Ti₈CN₃ (No. 21); r2SCAN; d_max from C to its first coordination shell 2.091 angstrom
ordered Ge₀.₂₅Si₀.₇₅C (No. 8), +1% biaxial strain parallel to (001); PBE; d_max from C to its first coordination shell 1.941 angstrom; out-of-plane strain normal to (001) -0.371 %
NbW₃C₂N₂ (No. 25), -1% biaxial strain parallel to (001); r2SCAN; d_max from C to its first coordination shell 2.228 angstrom; out-of-plane strain normal to (001) 0.555 %
Si2GeC (Cm), +1% uniaxial strain along [010]; PBEsol; d_max from C to its first coordination shell 2.041 angstrom; average strain perpendicular to the loading direction -0.309 %
Si₂CN₄ (No. 41); PBE; d_max from C to its first coordination shell 1.211 angstrom
Ge₂SiC (No. 160), under 6 GPa; PBE (remark: doubtful); d_max from C to its first coordination shell 2.046 angstrom
Nb₆CP₅ (No. 10), under 6 GPa; PBEsol; d_max from C to its first coordination shell 2.221 angstrom; relative change in volume ΔV/V0 -2.948 %
Fe₂C (No. 58); PBEsol; d_max from C to its first coordination shell 1.923 angstrom
TaWC₂ (No. 25); r2SCAN; d_max from C to its first coordination shell 2.271 angstrom
Ge3C2 (Cm), +0.75% biaxial strain in the (001) plane; PBE; d_max from C to its first coordination shell 2.321 angstrom; out-of-plane strain normal to (001) -0.590 %
ordered Ta₀.₂Nb₀.₈C (No. 12), ε_[010] = -3%, uniaxial; PBEsol; d_max from C to its first coordination shell 2.248 angstrom; average strain perpendicular to the loading direction 0.769 %
ordered Ta₀.₂₅Nb₀.₇₅C (No. 65), +1% biaxial strain parallel to (001); PBE; d_max from C to its first coordination shell 2.275 angstrom; out-of-plane strain normal to (001) -0.576 %